LC-ωPBE-D3(BJ)/SMD//B3LYP-D4 with no outer waters predicts that the formation of [Ru(H2PO4)2(H2O)4]⁺ from [Ru(H2PO4)(H2O)5]²⁺ and H2PO4⁻ with release of H2O in aqueous solution (ligand, in any protonation state: phosphate) (remark: the same calculation in ωB97M-V/SMD missed its lab check; the method's mean absolute error on like measurements is 8.8 log units) has a base-10 logarithm of the binding constant K at 25 °C of 11.9. rev-vdW-DF2 predicts that cyclo[C(CC)CCHCHCHCH]* → cyclo[C(CC)CCCHCHCH]* + H* on Ru(10-15) (remark: this method missed its lab check) has an activation energy (Ea) relative to the adsorbed reactant state of 0.65 eV. HSE06 ΔSCF on r2SCAN geometries gives an O atom (neighbours Ga at 1.86 Å (which has 5 O), In at 2.10 Å (5 O), In at 2.10 Å (5 O); 2.57 Å from the defect) at an O vacancy (charge 0; the missing O was bonded to 3 In and 1 Zn; nearest metals In at 1.4 Å, In at 2.0 Å, In at 2.7 Å, Zn at 2.7 Å and Ga at 3.1 Å) in a-InGaZnO4 model prepared by cooling at 3 K/ps (remark: not checked against measurements; a learned potential made the glass; it may ionize in a larger cell) an O 1s core-level binding energy shift relative to the O average in the defect-free film of -0.52 eV. PBE0-D3(BJ) gives the gas-phase reaction ReF6 + H2O → ReF5(OH) + HF (remark: not checked against measurements; spin-orbit coupling is treated only roughly; the barrier from the reactants' complex may be much higher) a Δ‡H (one step, 298 K, from separated reactants) of 62.5 kJ/mol and an entropy of the transition state relative to the separated reactants at 298 K and 1 bar, single step of -146 J/(mol K). ωB97M-V/SMD//B3LYP-D4 gives the aqueous cleavage of the Ge-Si bond of Ge(OSiH3)(SiH3)2-SiH3 (a cluster model of SiGe under its native oxide) by water (3 further explicit waters, in pure water, direct path with no adduct) (remark: this method missed its lab check; ωB97M-V's barriers for Ge and SiGe are far above those from measured etch rates) an electronic part (gas phase) of the Gibbs activation barrier at 25 °C of 152.1 kJ/mol, a solvation part of ΔG_act (continuum model, T = 25 °C) of -26.4 kJ/mol, a zero-point component ΔE_ZPE of the Gibbs activation energy at 25 °C of -6.2 kJ/mol, a thermal enthalpy term ΔH‡_therm of the Gibbs energy of activation at 25 °C of -0.4 kJ/mol and an entropy correction (-TΔS) to the Gibbs activation energy at 25 °C of 46.0 kJ/mol. HSE06 ΔSCF on r2SCAN geometries predicts that an O atom (neighbours Ga at 1.82 Å (which has 4 O), In at 2.04 Å (4 O), In at 2.18 Å (5 O); 2.54 Å from the defect) at an O vacancy holding one H (charge +1; as H on metal; the missing O was bonded to 3 In and 1 Ga; nearest metals In at 1.9 Å, In at 2.2 Å, In at 2.6 Å, Ga at 2.7 Å and In at 3.8 Å) in amorphous In-Ga-Zn oxide (In:Ga:Zn = 3:2:1) (remark: not checked against measurements; a learned potential made the glass; without the cell's charged background, about 0.2 eV higher per unit of positive charge) has an O 1s core-level binding energy shift relative to the O average in the defect-free film of 0.54 eV. ωB97X-D3(BJ) gives gaseous IrH (name: iridium monohydride) a zero-point vibrational energy of 0.143 eV and a harmonic vibrational wavenumber of 2309 cm-1. r2SCAN predicts that Si on Ga's site in beta-Ga2O3 (C2/m) (tetrahedral Ga site, charge +1) has an on-site IFC of Si (softest axis) of 37.0 eV/Å², an intermediate principal value of the onsite force-constant tensor Φii of the silicon atom of 42.4 eV/Å² and an on-site IFC of Si (stiffest axis) of 43.8 eV/Å².